First-principles data

tin platinum sulfide SnPt3S8 in P-3m1, trigonal, sheet, thickness of 2 layers | PBE+D3(BJ) (remark: doubtful) | mean electron mass 0.39 electron masses
scandium indium gallium oxide Sc2InGaO6 in R3, rhombohedral | LDA | mean electron mass 0.38 electron masses
cadmium indium gallium oxide Cd2In3GaO8 in R-3m, rhombohedral | PBE | mean electron mass 0.15 electron masses
cadmium manganese sulfide CdMnS2 in Pmn21, orthorhombic | PBEsol | mean electron mass 0.08 electron masses
ordered GaP0.4Sb0.6 in Imm2, orthorhombic | r2SCAN | mean electron mass 0.06 electron masses
Lu3ScGa2Al2O12 in R3, rhombohedral | PBEsol | mean electron mass 0.41 electron masses
tetragonal bismuth oxyiodide in P4/nmm, tetragonal, sheet, thickness of 2 layers | rev-vdW-DF2 | mean electron mass 0.18 electron masses
Mg3SnPb2S3Se3 in Cm | r2SCAN (remark: doubtful) | mean electron mass 0.31 electron masses